First-principles data

Crystal; Space group; Functional; Compression modulus [GPa]
SrCu2S2; I4/mmm, #139; DFT-PBEsol; 81